Simulation summary

LiErS2 (space group R-3m, no. 166) / r2SCAN / heat of formation -2.13 eV/atom
Ni2GaGe2Sb (space group R-3m, no. 166) / r2SCAN / density 7.31 g/cm3 / ΔE vs. competing phases 91 meV/atom / cohesion energy 3.90 eV/atom / N(E_F) 0.35 per eV per atom